ZrScLa2P4 in P2/m, monoclinic / OFR2 / electronic density of states near the Fermi level (within about 0.2 eV) 0.253 states/eV per atom
InLa2Ge in Fm-3m, cubic / DFT (PBEsol) (remark: doubtful: the cell is unstable against strain in DFT) / C11 40.87 GPa / C12 66.40 GPa / C44 14.08 GPa
AgCuZnGeTe4 in I-4 / hybrid DFT (HSE06) (remark: doubtful) / computed minimum direct energy gap 0.340 eV
HfScO2 in P6_3/mmc, hexagonal / hybrid DFT (HSE06) / electronic density of states near the Fermi level (within about 0.2 eV) 0.340 states/eV per atom
Pd3ZrB in Pm-3m, cubic / DFT-LDA (remark: without LO-TO splitting) / maximum zone-center phonon frequency (no LO-TO splitting) 533 cm⁻¹
Sc2Ge in P4/nmm, tetragonal / DFT (r2SCAN) / heat of formation -0.8 eV atom⁻¹
RuAg2Br6 in Fm-3m, cubic / DFT (r2SCAN) (remark: not the ground state) / heat of formation -0.3 eV atom⁻¹
SnPb3SeTe3 in P4/mmm, tetragonal, +2% biaxial strain in the (001) plane / DFT (r2SCAN) / lattice strain perpendicular to the (001) planes -0.176 %
BaSrZn2Sn2 in P-3m1 / PET-OMat-S (machine-learned potential) / C44 24.95 GPa / Poisson's ratio (Hill) 0.214 / speed of sound (longitudinal, polycrystalline) 3.500 km s⁻¹ / transverse wave speed cT in a polycrystalline solid 2.111 km s⁻¹ / θD^el 222.6 K
Al2InPN2 in P3m1, trigonal / PET-MAD-S 1.6 (machine-learned potential) (remark: without LO-TO splitting) / maximum zone-center phonon frequency (no LO-TO splitting) 761 cm⁻¹
Fe2IrAu in C2/m / DFT (PBEsol) / electronic density of states near the Fermi level (within about 0.4 eV) 0.872 states/eV per atom / spin polarization near EF -18.65 % / highest zone-center phonon frequency of the computed cell 249.1 cm⁻¹ / maximum spin magnetic moment on a single atom 2.831 Bohr magnetons
AgLaSrSe3 in Cmcm, orthorhombic / MACE-MPA-0 (machine-learned potential) (remark: without LO-TO splitting) / maximum zone-center phonon frequency (no LO-TO splitting) 166 cm⁻¹
VCdAg2S2Te2 in Fmm2, orthorhombic / hybrid DFT (HSE06) / heat of formation -0.5 eV atom⁻¹
Zn2Ni2NbTi in P-3m1, trigonal / r2SCAN+rVV10 / electronic density of states near the Fermi level (within about 0.2 eV) 0.413 states/eV per atom
CdCa2TeO6 in Fm-3m, cubic / mBEEF / hole effective mass (harmonic mean over directions) 1.363 m_0
Cu2LaSrAs2 in P-3m1, trigonal / DFT (r2SCAN) / resistivity ρ at 300 K 79 micro-ohm cm